{"formula": "bare TiN(100) slab", "case": "reaction [C4H9S]* + Si2Cl6 → Cl* + [C4H9S]Si(SiCl3)Cl2 at a full inhibitor layer of butanethiol (bound by BuSH → C4H9S* + ½ H2; 5.6 per nm²), 1.78 nm² supercell, gas pressure 10 Pa", "xc": "transition-state theory on r2SCAN+rVV10", "remark": "not checked against measurements; from a constrained structure, not a true saddle; the reference layer relaxed to a lower form; the top may be a constrained point on the way into the layer; with estimated vibrations", "Arrhenius activation energy of the surface reaction starting from the adsorbed state at 400 °C [eV]": 3.45, "lg(A/s⁻¹) for the forward reaction of the adsorbed reactant, T = 400 °C": 11.8, "log10 of the surface reaction rate constant relative to the adsorbed state, k in s⁻¹, T = 400 °C": -14.1, "log10 γ (γ = reaction probability per collision) at 400 °C": -29.3}
{"formula": "clean W(110) surface", "case": "reaction [C4H7O]* + MoF6 → F* + [C4H7O]MoF5* at a full inhibitor layer of butanal (bound by butanal → C4H7O* + ½ H2; 4.0 per nm²), 1.48 nm² supercell, gas pressure 10 Pa", "xc": "transition-state theory on rev-vdW-DF2//r2SCAN+rVV10", "remark": "not checked against measurements; from a constrained structure, not a true saddle; the adsorbed precursor is ionized, so this holds only at about one per cell; the top may be a constrained point on the way into the layer; with estimated vibrations", "Arrhenius activation energy of the surface reaction starting from the adsorbed state at 400 °C [eV]": 0.79, "log10 of the surface reaction rate constant relative to the adsorbed state, k in s⁻¹, T = 400 °C": 6.1, "log10(forward TOF / s⁻¹) at 400 °C, without the back reaction": 0.5}
{"formula": "distorted bare cubic TaN(100) surface", "case": "tricarbonyl(2,3-dimethylbutadiene)ruthenium adsorbed, cell footprint 1.54 nm²", "xc": "transition-state theory on r2SCAN+rVV10", "remark": "not checked against measurements; a structure isn't fully relaxed; includes a rearrangement of the surface; its electronic state is in doubt; the adsorbed molecule has a nearly broken bond; the ideal slab's distortion is peculiar to this cell", "Ea(molecular desorption, 250 °C) in the Arrhenius rate law [eV]": 3.55, "log10 of the prefactor of molecular desorption in s⁻¹ at 250 °C": 20.9, "lg(k_des/s⁻¹), molecular desorption, T = 150 °C": -21.4, "lg(k_des/s⁻¹), molecular desorption, T = 250 °C": -13.3, "lg(k_des/s⁻¹), molecular desorption, T = 350 °C": -7.8, "lg(k_des/s⁻¹), molecular desorption, T = 450 °C": -3.9}
{"formula": "clean Cu(111) surface", "case": "reaction RuCpEt(CO)2 → Ru(C5H5)Et(CO)* + CO* (RuCpEt(CO)2 = dicarbonyl(cyclopentadienyl)(ethyl)ruthenium) at a full inhibitor layer of butanethiol (bound by BuSH → C4H9S* + ½ H2; 6.1 per nm²), less one molecule per cell,, cell footprint 1.48 nm²", "xc": "rev-vdW-DF2//r2SCAN+rVV10", "remark": "not checked against measurements", "ΔETS (vs. separated reactants) [eV]": 2.72, "activation barrier from the adsorbed state [eV]": 3.18, "TS energy on the inhibited surface relative to that on the uninhibited surface, each at its best site [eV]": 2.89, "final-state energy with products adsorbed, relative to reactants at infinite separation [eV]": 2.52}
{"formula": "clean Pt(111) surface", "case": "HfCl4 adsorbed on a full inhibitor layer of butanal (bound by butanal → C4H7O* + ½ H2; 5.4 per nm²), less one molecule per cell,, 1.67 nm² supercell, gas pressure 10 Pa", "xc": "transition-state theory on rev-vdW-DF2//r2SCAN+rVV10", "remark": "not checked against measurements; the reference layer relaxed to a lower form; with estimated vibrations", "log10 of the equilibrium site occupancy (fraction of sites) by the intact molecule at 250 °C, neglecting reactions": -5.8}
{"formula": "native oxide of tungsten, modeled as amorphous WO₃ with 4.1 OH per nm²", "case": "reaction O-[C5H13O2Si]* + MoCl5 → O-MoCl4* + [C5H13O2Si]Cl at a full inhibitor layer of trimethoxy(propyl)silane (bound by Si(nPr)(OMe)3 + H* → SiC5H13O2* + CH4O; 2.0 per nm²), less one molecule per cell,, cell footprint 1.46 nm²", "xc": "r2SCAN+rVV10", "remark": "not checked against measurements; one patch of a glass that a learned potential made", "final-state energy with products adsorbed, relative to reactants at infinite separation [eV]": -0.35}
{"formula": "bare W-terminated (0001) surface of WC", "case": "reaction Hf(NEtMe)4 → C12H31HfN4* + H* (by C-H scission; Hf(NEtMe)4 = tetrakis(ethylmethylamido)hafnium), 0.88 nm² supercell, gas pressure 10 Pa", "xc": "transition-state theory on rev-vdW-DF2//r2SCAN+rVV10", "remark": "this method missed its lab check on sticking probabilities; a lower, reacted state exists; crowded by its periodic images", "Arrhenius activation energy of the surface reaction starting from the adsorbed state at 250 °C [eV]": 0.26, "log10 of the surface reaction rate constant relative to the adsorbed state, k in s⁻¹, T = 250 °C": 9.9, "log10 of the back-reaction rate constant in s⁻¹ at 250 °C": 3.9, "log10 γ (γ = reaction probability per collision) at 250 °C": 0.0}
{"formula": "amorphous SiO2 with 4.1 OH per nm²", "case": "reaction O-H* + Ni(dmap)2 → O-Ni(dmap)* + Hdmap (Ni(dmap)2 = bis(1-dimethylamino-2-propoxo)nickel) at a full inhibitor layer of (dimethylamino)trimethylsilane (bound by SiMe3(NMe2) + H* → SiC3H9* + C2H7N; 2.8 per nm²), less one molecule per cell,, 1.45 nm² cell, gas at 10 Pa", "xc": "transition-state theory on HSE06-D3(BJ)//r2SCAN+rVV10", "remark": "not checked against measurements; no saddle was found; one patch of a glass that a learned potential made; the products lie above the transition state; the slab has a lower form; with estimated vibrations", "log10 γ (γ = reaction probability per collision) at 250 °C": -3.4}
{"formula": "disordered RuO2 layer on Ru(0001), with 3.8 OH per nm² (a model of ruthenium's native oxide)", "case": "reaction C2H3O2* → C2H3O* + O* at a full inhibitor layer of acetic acid (bound by AcOH + OH* → C2H3O2* + H2O; 3.8 per nm²), 1.57 nm² cell", "xc": "r2SCAN+rVV10", "remark": "one patch of a glass that a learned potential made", "dTS(C–O) of the bond cleaved in the reaction [Å]": 1.92, "minimum possible magnitude of the transition state's imaginary frequency [cm⁻¹]": 276}
{"formula": "wurtzite CoO(0001) with 5.7 bridging OH per nm² (a model of cobalt's native oxide)", "case": "reaction Si(nPr)(OMe)3 → Si(nPr)(OMe)2* + OMe* (Si(nPr)(OMe)3 = trimethoxy(propyl)silane), 1.40 nm² cell", "xc": "r2SCAN+rVV10", "remark": "this method missed its lab check on barriers; a higher saddle may lie on the way; a lower path may exist", "ΔETS (vs. separated reactants) [eV]": -0.86}
{"formula": "OH- and H-passivated Si(100)-(2×1) with one of each on every dimer and the OH groups lined up on a single side of the row", "case": "reaction Si-H* + MoCl5 → Si-Cl* + MoHCl4 at a full inhibitor layer of (dimethylamino)trimethylsilane (bound by SiMe3(NMe2) + H* → SiC3H9* + C2H7N; 3.4 per nm²), 1.18 nm² supercell, gas pressure 10 Pa", "xc": "transition-state theory on HSE06-D3(BJ)//r2SCAN+rVV10", "remark": "not checked against measurements; from a constrained structure, not a true saddle; its electronic state is in doubt; with estimated vibrations", "Arrhenius activation energy of the surface reaction starting from the adsorbed state at 400 °C [eV]": 3.46, "log10 of the surface reaction rate constant relative to the adsorbed state, k in s⁻¹, T = 400 °C": -13.4}
{"formula": "amorphous HfO2 with 6.7 OH per nm²", "case": "(cyclopentadienyl)tris(dimethylamido)hafnium adsorbed on a full inhibitor layer of 1-octanethiol (bound by OctSH + OH* → C8H17S* + H2O; 4.2 per nm²), less one molecule per cell,, 1.19 nm² cell", "xc": "transition-state theory on optB88-vdW//r2SCAN+rVV10", "remark": "not checked against measurements; one patch of a glass that a learned potential made; with estimated vibrations", "Ea(molecular desorption, 250 °C) in the Arrhenius rate law [eV]": 1.10, "lg(k_des/s⁻¹), molecular desorption, T = 150 °C": 6.0, "lg(k_des/s⁻¹), molecular desorption, T = 250 °C": 8.6, "lg(k_des/s⁻¹), molecular desorption, T = 350 °C": 10.2}
{"formula": "clean Mo(110) surface", "case": "reaction AlCl3 → AlCl2* + Cl* at a full inhibitor layer of butanethiol (bound by BuSH → C4H9S* + ½ H2; 5.9 per nm²), less one molecule per cell,, cell footprint 1.54 nm²", "xc": "optB88-vdW//r2SCAN+rVV10", "remark": "not checked against measurements", "final-state energy with products adsorbed, relative to reactants at infinite separation [eV]": -1.64}
{"formula": "adsorbate-free (111) surface of CoSi₂ whose outermost trilayer is Si-Co-Si", "case": "tetrakis(dimethylamido)hafnium adsorbed on a full inhibitor layer of butanethiol (bound by BuSH → C4H9S* + H*; 3.6 per nm²), less one molecule per cell,, cell footprint 1.10 nm²", "xc": "rev-vdW-DF2//r2SCAN+rVV10", "remark": "not checked against measurements", "molecular adsorption energy (negative if bound) [eV]": -0.99}
{"formula": "clean Ru(0001) surface", "case": "reaction Ru(tmm)(CO)3 → C7H5O3Ru* + H* (by C-H scission; Ru(tmm)(CO)3 = tricarbonyl(trimethylenemethane)ruthenium) at a full inhibitor layer of imidazole (bound by imidazole → C3H3N2* + ½ H2; 4.4 per nm²), cell footprint 1.57 nm²", "xc": "optB88-vdW//r2SCAN+rVV10", "remark": "not checked against measurements; the inhibitors move aside, over an unknown barrier", "final-state energy with products adsorbed, relative to reactants at infinite separation [eV]": -0.22}
{"formula": "amorphous Al2O3 with 7.2 OH per nm²", "case": "reaction MoCl5 → MoCl4* + Cl* at a full inhibitor layer of 1,2-ethanedithiol (bound by ethanedithiol + OH* → C2H5S2* + H2O; 2.7 per nm²), 1.11 nm² cell", "xc": "rev-vdW-DF2//r2SCAN+rVV10", "remark": "not checked against measurements; from a constrained structure, not a true saddle; one patch of a glass that a learned potential made; the slab has a lower form", "ΔETS (vs. separated reactants) [eV]": -0.04, "activation barrier from the adsorbed state [eV]": 1.20, "TS energy on the inhibited surface relative to that on the uninhibited surface, each at its best site [eV]": 1.37}
{"formula": "H-covered Si₀.₅Ge₀.₅(100)-(2×1) in which both atoms of every dimer carry one H each", "case": "reaction Ge-H* + Si3H8 → Ge-SiH(SiH3)2* + H2, cell footprint 1.22 nm²", "xc": "HSE06-D3(BJ)//r2SCAN+rVV10", "remark": "r2SCAN+rVV10 missed its lab check on barriers; one random arrangement of the alloy", "activation barrier from the adsorbed state [eV]": 1.86, "ΔETS (vs. separated reactants) [eV]": 1.17}
{"formula": "amorphous TiO2 with 4.1 OH per nm²", "case": "reaction Ru(cymene)(chd) → Ru(cymene)* + chd (Ru(cymene)(chd) = (1,3-cyclohexadiene)(p-cymene)ruthenium), 1.46 nm² cell, gas at 10 Pa", "xc": "transition-state theory on r2SCAN+rVV10", "remark": "this method missed its lab check on sticking probabilities; a higher saddle may lie on the way; a lower path may exist; a spin crossing wasn't calculated; one patch of a glass that a learned potential made; the saddle covers only part of the step", "log10(r_net / s⁻¹) per site at 150 °C, competing reactions neglected": -7.2, "log10(r_net / s⁻¹) per site at 250 °C, competing reactions neglected": -5.9, "log10(r_net / s⁻¹) per site at 350 °C, competing reactions neglected": -5.0, "log10(r_net / s⁻¹) per site at 450 °C, competing reactions neglected": -4.4}
{"formula": "H-passivated Ge(100)-2×1 with each dimer atom bonded to one H", "case": "reaction Ge-H* + B2H6 → Ge-B2H5* + H2, cell footprint 1.28 nm²", "xc": "ωB97M-V//r2SCAN+rVV10", "remark": "not checked against measurements; other bonds change too", "final-state energy with products adsorbed, relative to reactants at infinite separation [eV]": -0.11, "reaction energy from the separated reactants to the separated products [eV]": -0.04, "desorption energy of the gaseous by-product [eV]": 0.07}
{"formula": "hydroxylated rutile SnO₂(110), with 4.7 terminal OH and 4.7 bridging OH per nm²", "case": "reaction O-H* + MoF6 → O-MoF5* + HF, cell footprint 1.29 nm²", "xc": "ωB97M-V//r2SCAN+rVV10", "remark": "r2SCAN+rVV10 missed its lab check on barriers; a lower path may exist; a proton moves first, over the path's highest saddle; sensitive to the slab's thickness", "transition-state energy of a proton's move on adsorption (relative to the separated reactants) [eV]": -0.38}
{"formula": "pristine NiSi(010) in the Pnma setting, where b is the smallest lattice parameter", "case": "reaction MoO2Cl2 → MoOCl2* + O*, cell footprint 1.13 nm²", "xc": "optB88-vdW//r2SCAN+rVV10", "remark": "r2SCAN+rVV10 missed its lab check on barriers; a structure isn't fully relaxed; includes a rearrangement of the surface; other bonds change too; the adsorbed molecule has a nearly broken bond; the slab has a lower form", "activation barrier from the adsorbed state [eV]": 1.45}
{"formula": "clean Co(0001) surface", "case": "reaction HfCp2Cl2 → Hf(C5H5)2Cl* + Cl* (HfCp2Cl2 = dichlorobis(cyclopentadienyl)hafnium), cell footprint 0.84 nm²", "xc": "rev-vdW-DF2//r2SCAN+rVV10", "remark": "r2SCAN+rVV10 missed its lab check on barriers; a higher saddle may lie on the way; crowded by its periodic images", "ΔETS (vs. separated reactants) [eV]": -1.59}
{"formula": "bare TiC(100) slab", "case": "(cyclopentadienyl)tris(dimethylamido)hafnium adsorbed, cell footprint 1.21 nm²", "xc": "r2SCAN+rVV10", "shortest hafnium–carbon distance, from the molecule to the surface [Å]": 2.48, "shortest nitrogen–titanium distance, from the molecule to the surface [Å]": 2.30, "maximum Hf-N bond elongation upon adsorption [%]": 12, "sum of the Bader net atomic charges over the adsorbed molecule [e]": -0.15}